Computed values

CaAg$_{2}$AlS$_{4}$ (I$\bar{4}$2m) was studied in r2SCAN (remark: doubtful: the average over energy may be far from the value at the Fermi level itself, and can even change the other way), where its near-Fermi-level density of states (DOS, window half-width ≈ 0.2 eV) equals 0.325 states/eV per atom.
Within HISS, WAu$_{4}$ (R$\bar{3}$m) is found to have a near-Fermi-level density of states (DOS, window half-width ≈ 0.2 eV) of 0.396 states/eV per atom.
Within optB88-vdW, Co$_{3}$CuAl$_{2}$ (P4mm) is found to have a near-Fermi-level density of states (DOS, window half-width ≈ 0.2 eV) of 0.770 states/eV per atom, a spin polarization around the Fermi energy of -41.21 % and a maximum atom-resolved spin moment of 1.330 μ_B.
Within TM, NiB (Pnma) is found to have a near-Fermi-level density of states (DOS, window half-width ≈ 0.2 eV) of 0.396 states/eV per atom.
TaAl$_{2}$ (Cmcm) was studied in LDA (VWN), where its near-Fermi-level density of states (DOS, window half-width ≈ 0.2 eV) equals 0.342 states/eV per atom.
MnFeSe$_{2}$ (P$\bar{4}$m2) was studied in rVV10 (remark: doubtful: the run may have ended in a false, metastable or unconverged electronic or spin state), where its near-Fermi-level density of states (DOS, window half-width ≈ 0.2 eV) equals 0.714 states/eV per atom, its average band velocity magnitude at E$_{F}$ equals 2.688 10⁵ m/s, its spin polarization around the Fermi energy equals 16.29 %, its Voigt–Reuss–Hill shear modulus equals 23.69 GPa, its polycrystalline Young's modulus (Hill) equals 61.60 GPa and its C$_{11}$ equals 105.6 GPa.
Within WC, Sr2Cu (Pnnm) (on the lattice of Sr2Au) is found to have a near-Fermi-level density of states (DOS, window half-width ≈ 0.2 eV) of 0.658 states/eV per atom.
Within PBEsol, Hf$_{3}$TaCN$_{3}$ (P3m1) is found to have a near-Fermi-level density of states (DOS, window half-width ≈ 0.2 eV) of 0.227 states/eV per atom, a Voigt–Reuss–Hill shear modulus of 167.8 GPa, a polycrystalline Young's modulus (Hill) of 420.6 GPa, a C$_{11}$ of 551.1 GPa, a C$_{12}$ of 158.4 GPa and a C$_{13}$ of 140.0 GPa.
Within HSE06, Heusler YAu2In (Fm-3m) is found to have a near-Fermi-level density of states (DOS, window half-width ≈ 0.2 eV) of 0.350 states/eV per atom.
Within r2SCAN-L, ScSnN (P-6m2) is found to have a near-Fermi-level density of states (DOS, window half-width ≈ 0.2 eV) of 0.281 states/eV per atom.
Within HISS, MgLaZn$_{2}$Cd (I$\bar{4}$m2) is found to have a near-Fermi-level density of states (DOS, window half-width ≈ 0.2 eV) of 0.592 states/eV per atom.
Within PBEsol, W7Ir (C2/m) is found to have a near-Fermi-level density of states (DOS, window half-width ≈ 0.2 eV) of 0.712 states/eV per atom, a Voigt–Reuss–Hill shear modulus of 141.6 GPa, a polycrystalline Young's modulus (Hill) of 371.1 GPa, a polycrystalline Poisson's ratio ν (Hill average) of 0.310, a polycrystalline longitudinal sound velocity of 5.100 km/s and an aggregate shear-wave velocity V$_{S}$ of 2.676 km/s.
MgPb2Fe2S5 (R3m) was studied in OFR2, where its near-Fermi-level density of states (DOS, window half-width ≈ 0.2 eV) equals 0.561 states/eV per atom, its spin polarization around the Fermi energy equals -80.92 % and its maximum atom-resolved spin moment equals 3.372 μ_B.
TiNbVW (F$\bar{4}$3m) (at 3 GPa) was studied in PBEsol, where its near-Fermi-level density of states (DOS, window half-width ≈ 0.2 eV) equals 1.597 states/eV per atom and its average band velocity magnitude at E$_{F}$ equals 3.985 10⁵ m/s.
tantalum nitride (TaN) (P$\bar{6}$2m) (at 8 GPa) was studied in PBEsol, where its near-Fermi-level density of states (DOS, window half-width ≈ 0.2 eV) equals 0.094 states/eV per atom.
LiNi2P2 (I4/mmm) was studied in r2SCAN+rVV10, where its near-Fermi-level density of states (DOS, window half-width ≈ 0.2 eV) equals 0.493 states/eV per atom.
Lu2RuNi3 (R-3m) (-2.4% biaxial strain in the (10-10) plane) was studied in WC, where its near-Fermi-level density of states (DOS, window half-width ≈ 0.2 eV) equals 0.898 states/eV per atom, its strain energy per atom equals 13.68 meV/atom and its avg. in-plane stress (+ = tension) equals -6.932 GPa.
Within HSE06, MgGa$_{3}$ (P4/mmm) is found to have a near-Fermi-level density of states (DOS, window half-width ≈ 0.2 eV) of 0.303 states/eV per atom and an average band velocity magnitude at E$_{F}$ of 14.64 10⁵ m/s.
Ca$_{2}$CuSi (Amm2) was studied in PBEsol, where its near-Fermi-level density of states (DOS, window half-width ≈ 0.2 eV) equals 0.532 states/eV per atom, its average band velocity magnitude at E$_{F}$ equals 3.815 10⁵ m/s, its Voigt–Reuss–Hill shear modulus equals 25.12 GPa, its polycrystalline Young's modulus (Hill) equals 63.99 GPa, its directionally averaged bare plasma frequency equals 3.216 eV and its ρ × λ (directional average) equals 22.02 10⁻¹⁶ Ω m².
Ti2Pd2Ni2InAl (P-4m2) (on the lattice of Ti2Pd2Au2InAl) was studied in BEEF-vdW, where its near-Fermi-level density of states (DOS, window half-width ≈ 0.2 eV) equals 0.953 states/eV per atom.
Within rMS-RPBEl, Ba$_{2}$IrO$_{4}$ (I4/mmm) (under +3.6% shear between [100] and [001]) is found to have a near-Fermi-level density of states (DOS, window half-width ≈ 0.2 eV) of 0.550 states/eV per atom, a strain energy per atom of 2.590 meV/atom and a shear stress τ of 1.510 GPa.
MoRu (P2$_{1}$/m) was studied in MS-PBEl, where its near-Fermi-level density of states (DOS, window half-width ≈ 0.2 eV) equals 1.012 states/eV per atom.
NiAuIn (Imma) ([010] axis strained uniaxially by +2%) was studied in r2SCAN, where its near-Fermi-level density of states (DOS, window half-width ≈ 0.2 eV) equals 0.419 states/eV per atom, its strain energy per atom equals 1.688 meV/atom and its uniaxial stress (+ tensile, − compressive) equals 1.529 GPa.
Within HSE12s, LaCuSi$_{3}$ (I4mm) is found to have a near-Fermi-level density of states (DOS, window half-width ≈ 0.2 eV) of 0.319 states/eV per atom.